We ran r2SCAN on a manganese-on-iron substitution in LiFeO3 (space group R-3) (1 in 8) and found that its lattice constant a is 4.824 Å, its lattice constant c is 13.79 Å, its mean distance from the doped site to its 6 nearest neighbours is 1.853 Å and its change in volume per atom is 0.218 %.
When Ca3Bi3As2PSe3 (space group Cm) is calculated with PBEsol, the formation energy is -0.89 eV/atom.
We ran PBEsol on the (10-10) surface of Rb2LiCrI6 (space group P-3m1) (20.5 Å film) and found that its electron affinity is 4.01 eV.
When a neutral Au vacancy in Ca2Ir3AuGe4 (space group P-4m2) (40-atom cell, from the pure elements) is calculated with rSCAN (remark: doubtful: it includes the strain energy of another functional's geometry), the formation energy is -0.07 eV.
When the (010) surface of Ba4SbBr5 (space group C2/m) (7.4 Å film) is calculated with PBEsol, the surface energy is 0.38 J/m2.
When the (001) surface of TaVSi (space group Pnma) (3.9 Å film) is calculated with PBEsol, the work function is 4.59 eV.
We ran LDA on Hf2ZnAl3 (space group R-3m) and found that its density of states within about 0.4 eV of the Fermi level is 0.451 states/eV per atom.
When VNi2Ru2Si3 (space group P-4m2) is calculated with BEEF-vdW (remark: doubtful: it includes the strain energy of another functional's geometry), the energy of mixing from VRu4Si3 and VNi4Si3 in the P4/mmm structure is 59.22 meV/atom.
When TaTi2Nb12 (space group I4/m) is calculated with r2SCAN, the volume is 17.9 Å³/atom.
When the (11-20) surface of PbAl2ZrO6 (space group P-3m1) (6.9 Å film) is calculated with MACE-MPA-0 (machine-learned potential), the surface energy is 0.29 J/m2.
When the (100) surface of AgCu (space group P4/nmm) (5.7 Å film) is calculated with r²SCAN+SOC (remark: doubtful: it includes the strain energy of another functional's geometry), the surface energy is 1.34 J/m2.
When Zn4Ag3 (space group I4/mmm) is calculated with PBEsol (remark: doubtful: it relaxed to a cell whose proportions differ from the given one's by over 8%), the volume is 15.0 Å³/atom.